First-principles data

## HfTiZnIn intermetallic in P4mm, +2.4% (001) biaxial strain, out-of-plane dimension fixed
MS-B86bl results
density of states within about 0.2 eV of the Fermi level: 1.029 states/eV per atom
mean Fermi velocity: 2.504 10⁵ m/s
energy relative to the unstrained cell: 13.96 meV/atom
mean in-plane stress, positive in tension: 5.111 GPa